PtNaRbF6 (space group P312, no. 149), neutral rubidium self-interstitial, 27-atom simulation cell
functional: r2SCAN meta-GGA
largest host-atom relaxation distance: 0.294 Å

SnSi2Ge3 (space group Pm, no. 6), neutral interstitial oxygen atom, 24-atom simulation cell
functional: DFT (PBEsol)
largest host-atom relaxation distance: 0.485 Å

Zn4Cd2S3Se3 (space group P3m1, no. 156), neutral zinc self-interstitial, 48-atom simulation cell
functional: r2SCAN meta-GGA
largest host-atom relaxation distance: 0.304 Å

BaGeOsO6 (space group P312, no. 149), neutral interstitial copper atom, 27-atom simulation cell
functional: r2SCAN meta-GGA
largest host-atom relaxation distance: 0.431 Å

NaCl-type NpS, neutral sulfur self-interstitial, 32-atom simulation cell
functional: DFT (PBEsol)
largest host-atom relaxation distance: 0.261 Å

Co5Ge (space group Cmmm, no. 65), neutral interstitial oxygen atom, 36-atom simulation cell
functional: r2SCAN meta-GGA
largest host-atom relaxation distance: 0.276 Å

GeSiC (space group P-3m1, no. 164), neutral silicon antisite on the carbon site, 24-atom simulation cell
functional: r2SCAN meta-GGA
largest host-atom relaxation distance: 0.286 Å

HfPdCu (space group P4/nmm), neutral H interstitial, 24-atom cell
functional: r2SCAN meta-GGA
largest host-atom relaxation distance: 0.055 Å

NbTa2Hf3C6 (space group P-1, no. 2), neutral interstitial oxygen atom, 24-atom simulation cell
functional: r2SCAN meta-GGA
largest host-atom relaxation distance: 0.238 Å

Sn2MoNb5 (space group P-4m2, no. 115), neutral interstitial carbon atom, 32-atom simulation cell
functional: r2SCAN meta-GGA
largest host-atom relaxation distance: 0.335 Å

Cu3KRb2As2 (space group R-3m, no. 166), neutral rubidium self-interstitial, 32-atom simulation cell
functional: r2SCAN meta-GGA
largest host-atom relaxation distance: 1.516 Å

SnSi5C4Ge2 (space group Pmm2, no. 25), neutral silicon monovacancy (site 5 of 5), 48-atom simulation cell
functional: r2SCAN meta-GGA
largest host-atom relaxation distance: 1.888 Å

Au3Nb13 (space group Pmmm, no. 47), neutral interstitial carbon atom, 32-atom simulation cell
functional: DFT (PBEsol)
largest host-atom relaxation distance: 0.382 Å

In6P4AsSb (space group C2, no. 5), neutral interstitial oxygen atom, 36-atom simulation cell
functional: r2SCAN meta-GGA
largest host-atom relaxation distance: 0.629 Å

Hf2CSn (space group R-3m), neutral Hf interstitial, 28-atom cell
functional: r2SCAN meta-GGA
largest host-atom relaxation distance: 1.872 Å

orthorhombic Ga2Se3 (space group Imm2, no. 44), neutral selenium self-interstitial, 45-atom simulation cell
functional: r2SCAN meta-GGA
largest host-atom relaxation distance: 1.278 Å

Y8Si3Te3Se (space group R-3m), neutral H interstitial, 30-atom cell
functional: r2SCAN meta-GGA
largest host-atom relaxation distance: 0.120 Å

BiAg2SrF8 (space group P-1, no. 2), neutral silver self-interstitial, 36-atom simulation cell
functional: r2SCAN meta-GGA
largest host-atom relaxation distance: 0.207 Å

NbTe5 (space group Cmcm), neutral Nb interstitial, 36-atom cell
functional: r²SCAN+D3(BJ)
largest host-atom relaxation distance: 1.146 Å

Zr5TiN6 (space group P-3m1), neutral N interstitial, 36-atom cell
functional: r2SCAN meta-GGA
largest host-atom relaxation distance: 0.672 Å

BaPd2Bi3 (space group R-3m), neutral C interstitial, 24-atom cell
functional: r2SCAN meta-GGA
largest host-atom relaxation distance: 0.320 Å

NiPt3Ca2Si4 (space group P-4m2, no. 115), neutral silicon self-interstitial, 30-atom simulation cell
functional: r2SCAN meta-GGA
largest host-atom relaxation distance: 1.986 Å

Ag15InSn4 (space group P4/mmm), neutral O interstitial, 40-atom cell
functional: r2SCAN meta-GGA
largest host-atom relaxation distance: 0.573 Å

GaIn2Sb3 (space group P21, no. 4), neutral interstitial oxygen atom, 24-atom simulation cell
functional: r2SCAN meta-GGA
largest host-atom relaxation distance: 0.528 Å